With DFT-PBEsol, we obtain for the (310) surface of La4SnBi2 (I-42d) an E_surf of 0.89 J/m^2. With r²SCAN+rVV10, we obtain for TlSe-type GaInTe2 a calculated band gap of 0.00 eV. Calculations on YHfN2 (R-3m) with DFT-r2SCAN yield a density of 9.55 g/cm³, a decomposition energy (negative if stable) of -18 meV/atom and a total DOS at the Fermi energy of 0.21 per eV per atom. With Boltzmann equation in the hybrid HSE06, we obtain for GaIn3P4 (I-42m) (temperature: 300) a mean phonon thermal conductivity at 300 K from Boltzmann transport with the HSE06 hybrid functional of 46.56 W m⁻¹ K⁻¹, a smallest principal value of the lattice thermal conductivity tensor at 300 K (HSE06) of 45.4 W m⁻¹ K⁻¹, an anisotropy factor κ_lat(max)/κ_lat(min) at T = 300 K from the BTE with the HSE06 hybrid functional of 1.04, a mean relative phonon linewidth at 300 K (BTE, HSE06) of 0.25 % and an off-diagonal fraction κOD/κL at 300 K from phonon Boltzmann transport at the HSE06 level of 0.09 %. Calculations on Al2Te5 (C2/m) with r²SCAN with independent particles and HSE06's gap, at long wavelengths yield a static birefringence Δn (IPA) of 1.030 and a static refractive index in the independent-particle approximation of 3.40. Calculations on DyNi2B2 (C2/c) with DFT-r2SCAN yield a ρ(300 K) for 8 nm × 8 nm wire (r2SCAN, SOC-corrected where applicable) of 47.3 μΩ cm, a r2SCAN Drude scattering time τ of electrons at 300 K, including any SOC correction of 9.1 fs, an electrical resistivity due to phonon scattering at 77 K in the Ziman approximation, using r2SCAN with any correction for spin-orbit interaction of 5.45 μΩ cm, a plasma frequency (r2SCAN, with any SOC correction) of 3.51 eV, a temperature coefficient of the phonon-limited resistivity at 300 K (r2SCAN, with any spin-orbit correction) of 0.410 % per K and a maximum-to-minimum directional resistivity ratio of 2.11. With DFT-r2SCAN, we obtain for Ruddlesden-Popper Cr2Sr3O7 a largest atom-resolved magnetic moment of 1.59 μ_B, a saturation magnetisation μ_0M_s of 0.00 T and a modulus of the electron spin polarization P(EF) of 0.00 %. Calculations on Ga9Mg2La3 (Immm) with DFT-PBEsol yield a density of 6.34 g/cm³, a decomposition energy (negative if stable) of 4 meV/atom and a total DOS at the Fermi energy of 0.32 per eV per atom. With DFT-r2SCAN, we obtain for MgNd2Ge2 (P4/mbm) a density of 6.22 g/cm³, a decomposition energy (negative if stable) of -29 meV/atom and a total DOS at the Fermi energy of 0.34 per eV per atom. Calculations on MoTeS (P-3m1) with optB86b-vdW yield a ΔHf of -0.53 eV/atom. With r²SCAN+rVV10, from the optical spectrum, we obtain for Ga4Ho3 (Immm) a Drude plasma energy ħω_p of 3.15 eV. Calculations on the (111) facet of A15 V3Sb (Pm-3n) with DFT-r2SCAN yield a vacuum work function of 4.03 eV. With r²SCAN+rVV10, we obtain for CuNa3Te2 (Pnma) an atomic volume of 26.5 Å³ per atom. Calculations on corundum-type Nb2Mg4O9 with r²SCAN+rVV10 yield a shear modulus G of 82 GPa and a Young's modulus of 210 GPa. Calculations on 2H-silver gallate (P63/mmc) with derived from AMSET without the carriers' screening of phonons (r²SCAN's bands fitted to HSE06's, with spin-orbit coupling), and from the phonons' Boltzmann equation (r²SCAN) yield a maximum p-type thermoelectric figure of merit at 600 K (κL scaled from 300 K) of 0.108. With DD-r²SCANH, we obtain for Ti8O13 (R-3) a calculated band gap of 0.33 eV. Calculations on AlCdAgTe3 (Cc) with r²SCANh yield an atomic volume of 32.1 Å³ per atom. Calculations on BaCd2O3 (Imm2) (bands: hse06, direction: fastest, kelvin: 300, field: 300, length: 50, mass: 0.29, screening: 0.188) with ensemble Monte Carlo (on r²SCAN's valleys corrected by HSE06, with an input set by hand) (remark: with an input chosen by hand) yield an electron peak velocity v_peak of 1.72 10⁷ cm/s, an E-field to attain 90% of max. electron velocity of 310 kV/cm, an electron vd (300 kV/cm) of 1.53 10⁷ cm/s, an average electron energy at 300 kV/cm of 0.173 eV, an electron ⟨v⟩ over the first 50 nm travelled at F = 300 kV/cm of 1.47 10⁷ cm/s and a μe along the field (Monte Carlo) of 89 cm²/(V s). With DFT-PBEsol, we obtain for Mg2Sc6N (Fm-3m) a shear modulus G of 46 GPa and a Young's modulus of 112 GPa. With DFT-r2SCAN, we obtain for Al4CuCa (Cmcm) a shear modulus G of 57 GPa and a Young's modulus of 137 GPa. With DFT-r2SCAN, we obtain for the (211) facet of pyrochlore Mn2Tl2O7 an E_surf of 1.31 J/m^2. Calculations on Ti3IrO (Cmcm) (gap: HSE06) with an index that was given by hand (remark: with an index that was given by hand) yield a mask ΔBF between two pitches of 10.2 nm, a thickness for OD 3 at 193 nm of 55 nm, a contrast for dense lines and spaces on the mask of 93.8 %, an index of refraction of the film at 193 nm of 1.32 and an Im(ñ) of the film at 193 nm of 1.99. With rev-vdW-DF2, we obtain for Hf2BN (Cmcm) a density of 12.91 g/cm³, a decomposition energy (negative if stable) of 48 meV/atom and a total DOS at the Fermi energy of 0.26 per eV per atom. Calculations on AcOF (actinium oxyfluoride) (F-43m) with DFT-r2SCAN yield a max. principal κL (300 K, BTE, r2SCAN) of 12.19 W m⁻¹ K⁻¹.